We ran HSE06+D3(BJ) on LaFBrI (R3m) and found that its computed widest band gap in the vicinity of the Fermi level is 3.968 eV and its computed E_gap (HOMO-LUMO) is 3.968 eV. When the Y2Au2Bi(100) surface (P4/mbm) (7.9 Å thick film) is calculated with rev-vdW-DF2, the electronic DOS in a window of about ±0.2 eV centered on the Fermi energy is 0.753 states/eV per atom. When Cu2Al2TeSeS2 (P1) is calculated with r2SCAN (remark: doubtful), the harmonic average of the effective mass of holes over crystal directions is 0.566 m₀. When the Na3Tl2Br5(100) surface (C2/m) (18.9 Å thick film) is calculated with r2SCAN, the computed smallest direct gap is 3.658 eV.